Calculated properties

Formula  Space group  Case  Method  Remark  Result
Hf1 S3 Te1 Zr1  P3m1  -0.5% (0001) biaxial strain  r2SCAN+rVV10  without LO-TO splitting  highest zone-center phonon 327 cm⁻¹
Mg2 O3 Zn1  Cc  -2.4% (001) biaxial strain  HSE06  -  calculated band gap 4.3 eV
Au2 Cd1 S4 Sn1  I-42m  -  PET-OMAD-S (machine-learned potential)  -  formation energy -0.2 eV per atom
Ir4 S1 Sb4 Se3  R3  -  HSE06  without LO-TO splitting  highest zone-center phonon 342 cm⁻¹
Cs1 Zn2  Imma  -  TASK  -  density of states within about 0.2 eV of the Fermi level 0.385 states/eV per atom
Al1 B2 Ga2 Sb5  R3m  -  PBEsol  -  formation energy 0.2 eV per atom
Mg5S4Te  I-4m2  +2% biaxial strain in the (001) plane, other dimensions held  r2SCAN+D3(BJ)-ATM  without LO-TO splitting  highest zone-center phonon 375 cm⁻¹
LiCu2SbS4  I-4  -  optB86b-vdW  -  volume 20 Å³ per atom
As1 Bi1 Ca1 O6  P312  -  LDA  -  mean electronic relative permittivity 4.253; long-wavelength refractive index (mean over directions) 2.062; birefringence (extraordinary less ordinary index) -0.337
As3 Ga2 In2 P1  R3m  -  r2SCAN  without LO-TO splitting  highest zone-center phonon 328 cm⁻¹
La2GaSi3  C2  -  r2SCAN+SOC  -  volume 22 Å³ per atom
Mg1 N1 S1 Y1  P4/mmm  -  PBEsol  -  lowest optical phonon at the zone centre (negative if imaginary) -236.2 cm⁻¹
Mn1 O3 Sr2  Immm  uniaxial strain ∥ [010]: +0.5%  r2SCAN  -  lattice constant a 3.572 Å; lattice constant b 3.913 Å; lattice constant c 12.67 Å; density 5.216 g/cm³; mean distance to the nearest neighbour 2.142 Å; shortest distance from O to its first shell of neighbours 1.956 Å
calcium acetylide-II  -  -  WC  -  calculated smallest direct gap 2.566 eV
Mg4 Se1 Te3  Pmm2  -  LAK  -  volume 32 Å³ per atom
Ca1 H4 K1 Rb1  I4mm  -  PBEsol  -  lowest optical phonon at the zone centre (negative if imaginary) 65.35 cm⁻¹; mean electronic relative permittivity 3.070; long-wavelength refractive index (mean over directions) 1.752; birefringence (extraordinary less ordinary index) -0.014
Cd2 Hg1 Mg1 O4  Cmmm  -  WC  -  bulk modulus 143 GPa
Nb2S  P4/nmm  -  r2SCAN+rVV10+SOC  -  volume 17 Å³ per atom
Nb3 Ta1 Ti2  Cmmm  -  PBEsol  -  density of states within about 0.2 eV of the Fermi level 1.758 states/eV per atom; shear modulus (Hill average) 28.28 GPa; Young's modulus (Hill average) 79.94 GPa; Poisson's ratio (Hill average) 0.414; longitudinal speed of sound in a polycrystal 4.624 km/s; transverse speed of sound in a polycrystal 1.775 km/s
Br3 Cl3 Li1 Na5  P1  -  PBEsol  -  transverse speed of sound in a polycrystal 1.117 km/s; elastic Debye temperature 121.4 K
HfSn3S6Te2  P3m1  -  rVV10  -  elastic constant C33 36.42 GPa; elastic constant C44 9.11 GPa; Poisson's ratio (Hill average) 0.295
TaNb2N3  P63/mmc  -  MACE-MPA-0 (machine-learned potential)  -  volume 11 Å³ per atom
Ag2ZnSnS4  I-42m  -  PBEsol  -  shear modulus (Hill average) 18.88 GPa; Young's modulus (Hill average) 51.72 GPa; elastic constant C11 77.23 GPa; elastic constant C12 57.85 GPa; elastic constant C13 59.57 GPa; elastic constant C33 90.10 GPa
Cl6 Sn1 Zr1  R-3  uniaxially strained by +1.6% along [0001], zero transverse strain  HSE06  without LO-TO splitting  highest zone-center phonon 325 cm⁻¹
In1 Lu1 O1 Se2  P4/nmm  -  DSH  -  calculated smallest direct gap 1.635 eV
Ge1 O4 Sn1  I-4m2  +1% (001) biaxial strain  r2SCAN0  -  calculated band gap 4.3 eV
Cs4SiGeS6  Cm  at 8 GPa  SCAN  -  calculated smallest direct gap 3.066 eV
C5 Ge1 Si4  Imm2  -  PBEsol  -  calculated smallest direct gap 1.254 eV
Hf1 Si2 Ta2 Zr1  I4mm  -  PET-MAD-S 1.6 (machine-learned potential)  -  elastic constant C11 169.9 GPa; elastic constant C12 179.6 GPa; elastic constant C13 75.32 GPa; elastic constant C33 311.8 GPa; elastic constant C44 80.83 GPa
Mg2 Ni3 W1  P4/mmm  -  MACE-MPA-0 (machine-learned potential)  -  highest zone-centre vibration of the computed cell 310.1 cm⁻¹
Br1 Cs1 F2  Pnnm  2 GPa  PET-MAD-S 1.6+D3(BJ) (machine-learned potential)  -  volume 24 Å³ per atom
Au2 Cu1 In2 Sn1  R3m  -  PET-MAD-S 1.6 (machine-learned potential)  -  formation energy -0.1 eV per atom